## Cu2O2(SeO4) [C2]
r²SCAN+rVV10 results
theoretical density: 5.07 g/cm^3
energy relative to the most stable decomposition products: 156 meV per atom
atomization energy per atom: 3.64 eV atom⁻¹
DOS at the Fermi level: 0.43 per eV per atom

## ZnSb3O5F [Cc]
r²SCAN+U+rVV10 results
theoretical density: 5.85 g/cm^3